Computed values

When an O atom (bonded to 1 In and 2 Ga at 1.86 to 2.12 Å) in underdense amorphous InGaZnO$_4$ of density 5.24 g/cm³ (defect-free, quenched sample 8) is calculated with HSE06 on r2SCAN geometries (remark: such values missed their lab check; a learned potential made the glass), the ¹⁷O quadrupole coupling C_Q (eQV_zz/h) is 5.54 MHz. When an O atom (bonded to 1 In and 3 Zn; 3.32 Å from the defect) at interstitial H (charge +1; as a hydroxyl; nearest metals Zn at 2.2 Å, Zn at 2.3 Å, In at 2.4 Å, Zn at 2.8 Å and In at 2.9 Å) in a-InZnO (In:Zn = 1:1) is calculated with r2SCAN (remark: such values missed their lab check; a learned potential made the glass), the ¹⁷O quadrupole coupling C_Q (eQV_zz/h) is -1.71 MHz and the quadrupole asymmetry parameter η is 0.62.